DFT results

Task: estimate the DFT (PBE) result for CsCl-type RuSi (at a pressure of 12 GPa) (remark: without LO-TO splitting).
Answer: top optical phonon 261 cm-1